Simulation summary

[TASK] ZrPtZn in P6̄2m: density of states within about 0.4 eV of the Fermi level = 0.555 states/eV per atom
[HSEsol] Ta₂NbMo₃ in P4/mmm: density of states within about 0.4 eV of the Fermi level = 0.587 states/eV per atom
[revTPSS] La₃PbO₂ in Fmmm: density of states within about 0.4 eV of the Fermi level = 0.448 states/eV per atom
[AM05] TaTiMo₁₀ in P1̄: density of states within about 0.4 eV of the Fermi level = 0.551 states/eV per atom